Crystal; Space group; System; Functional; Electron band mass [m0]; expt.
SrS; Fm-3m; on the lattice of BaS; rev-vdW-DF2; 0.47; -
AlIn₂N₃; I4̄m2, No. 119; -; GGA-PBE; 0.07; -
GaBP₂; P4̄m2, No. 115; -; MS2; 0.37; -
cassiterite (stannic oxide); -; -; PBE+SOC; 0.18; electron mass = 0.3 m_e (density-of-states)